DFT results

second TS of hydrolytic Si–Ge bond scission by H2O in aqueous SiH2(GeH3)-GeH3 (a molecular model of SiGe), 6 further explicit waters, in pure water, associative path; at this point: Si-Ge breaks | ωB97M-V/SMD//B3LYP-D4 | bond order (Wiberg) of the Si–Ge linkage to the departing fragment: 0.28 | intrinsic atomic orbital partial charge on the central silicon atom: 0.77 e | IAO partial charge of the leaving germanium atom: -0.32 e
second transition state in the aqueous oxidation of the Si-Ge bond of Si(GeH3)(SiH3)(OH)-GeH3 (a cluster model of SiGe) by H2O2, 3 further explicit waters, etchant at 1 mol/L, multistep oxidation; at this point: Ge-O forms, Si-Ge breaks, O-O breaks and 4 H transfers | ωB97M-V/SMD//B3LYP-D4 | bond order (Wiberg) of the Si–Ge linkage to the departing fragment: 0.64 | intrinsic atomic orbital partial charge on the central silicon atom: 0.83 e | IAO partial charge of the leaving germanium atom: 0.03 e